Computed values

1. chalcopyrite CuBSe2, -4.5% biaxial strain in (001), no Poisson relaxation: PBEsol energy at which optical absorption first reaches 10 per micrometre 2.644 eV, optical reflectance for 589 nm light 33.56 %, 589 nm refractive index 3.754, k (589 nm) 0.043, 193 nm refractive index 2.632, k (193 nm) 1.597
2. trigonal magnesium hexafluorogermanate (space group #163): HSE06 energy at which optical absorption first reaches 10 per micrometre 9.144 eV, optical reflectance for 589 nm light 2.546 %, 589 nm refractive index 1.380, k (589 nm) 0.000, 193 nm refractive index 1.440, k (193 nm) 0.000
3. MgGa2GeO6 (space group R-3): r²SCAN energy at which optical absorption first reaches 10 per micrometre 5.170 eV, optical reflectance for 589 nm light 9.279 %, 589 nm refractive index 1.876, k (589 nm) 0.000, 193 nm refractive index 2.106, k (193 nm) 0.319
4. monoclinic SrCaSb4O8 (space group #8): HSE06+D3(BJ) energy at which optical absorption first reaches 10 per micrometre 4.247 eV, optical reflectance for 589 nm light 12.31 %, 589 nm refractive index 2.081, k (589 nm) 0.000, 193 nm refractive index 2.210, k (193 nm) 1.182
5. tetragonal K2GeBr6 (space group #87): HSE06 energy at which optical absorption first reaches 10 per micrometre 3.344 eV, optical reflectance for 589 nm light 10.20 %, 589 nm refractive index 1.938, k (589 nm) 0.000, 193 nm refractive index 2.857, k (193 nm) 0.828
6. rhombohedral TiSn3S6Se2 (space group #166): PBEsol energy at which optical absorption first reaches 10 per micrometre 1.061 eV, optical reflectance for 589 nm light 32.91 %, 589 nm refractive index 3.243, k (589 nm) 1.153, 193 nm refractive index 1.718, k (193 nm) 2.277
7. ε-bismuth sesquioxide, +2% uniaxial deformation along [100]: PBEsol energy at which optical absorption first reaches 10 per micrometre 3.088 eV, optical reflectance for 589 nm light 21.22 %, 589 nm refractive index 2.708, k (589 nm) 0.000, 193 nm refractive index 2.034, k (193 nm) 1.797; vs experiment: unstrained Bi2O3 (monoclinic, P21/c): refractive index 2.45 (at 589 nm, only one index listed)
8. PbSnMgTe3 (space group C2/c), C2 order with 71% unlike pairs: M11 (remark: doubtful: a label or description may not fit the structure that was computed) energy at which optical absorption first reaches 10 per micrometre 5.269 eV, optical reflectance for 589 nm light 25.70 %, 589 nm refractive index 3.057, k (589 nm) 0.000, 193 nm refractive index 4.115, k (193 nm) 3.192
9. MgPb3S3Se (space group R3m), +4.5% biaxial strain in the (0001) plane: HSE06 energy at which optical absorption first reaches 10 per micrometre 2.363 eV, optical reflectance for 589 nm light 36.84 %, 589 nm refractive index 4.081, k (589 nm) 0.162, 193 nm refractive index 1.051, k (193 nm) 1.676
10. hexagonal CuCNO (space group #186): SCAN+rVV10 energy at which optical absorption first reaches 10 per micrometre 3.388 eV, optical reflectance for 589 nm light 13.54 %, 589 nm refractive index 2.164, k (589 nm) 0.002, 193 nm refractive index 1.782, k (193 nm) 0.981
11. trigonal RbMgBiCl6 (rubidium magnesium bismuth chloride) (space group #149), under 3 GPa pressure: DD-RSH-CAM energy at which optical absorption first reaches 10 per micrometre 6.416 eV, optical reflectance for 589 nm light 7.900 %, 589 nm refractive index 1.782, k (589 nm) 0.000, 193 nm refractive index 2.644, k (193 nm) 0.146
12. Zr2HfS2Se4 (space group P3m1), +1.5% biaxial strain in the (0001) plane: HSE06 energy at which optical absorption first reaches 10 per micrometre 2.145 eV, optical reflectance for 589 nm light 35.87 %, 589 nm refractive index 3.943, k (589 nm) 0.401, 193 nm refractive index 2.302, k (193 nm) 1.961
13. post-perovskite magnesium metagermanate (space group #63): HSE06 energy at which optical absorption first reaches 10 per micrometre 6.040 eV, optical reflectance for 589 nm light 8.830 %, 589 nm refractive index 1.846, k (589 nm) 0.000, 193 nm refractive index 2.086, k (193 nm) 0.201; vs experiment: MgGeO3 (phase not stated): refractive index 1.741 (at 589 nm, least principal value)
14. BNH5F (space group Cmc21): rev-vdW-DF2 energy at which optical absorption first reaches 10 per micrometre 7.040 eV, optical reflectance for 589 nm light 4.561 %, 589 nm refractive index 1.543, k (589 nm) 0.000, 193 nm refractive index 1.790, k (193 nm) 0.111
15. rhombohedral AgBiSe2 (space group R-3m), at 3 GPa: WC energy at which optical absorption first reaches 10 per micrometre 1.266 eV, optical reflectance for 589 nm light 66.41 %, 589 nm refractive index 6.194, k (589 nm) 4.692, 193 nm refractive index 1.121, k (193 nm) 1.459
16. trigonal SrSbAsO6 (space group #149): HSE06 energy at which optical absorption first reaches 10 per micrometre 5.929 eV, optical reflectance for 589 nm light 7.923 %, 589 nm refractive index 1.784, k (589 nm) 0.000, 193 nm refractive index 2.150, k (193 nm) 0.292